Within PBEsol, RuPt$_{2}$CoSi$_{4}$ in Pm is found to have a heat of formation of -0.72 eV atom⁻¹.
TaLuO$_{4}$ in P$\bar{4}$m2 was studied in PBEsol, where its heat of formation equals -3.25 eV atom⁻¹.
Nb$_{2}$TaN$_{3}$ in P$\bar{6}$m2 was studied in r²SCAN, where its heat of formation equals -1.34 eV atom⁻¹.
Within rev-vdW-DF2, ordered GeS$_{0.5}$Se$_{0.5}$ in P2$_{1}$/c is found to have a heat of formation of -0.32 eV atom⁻¹.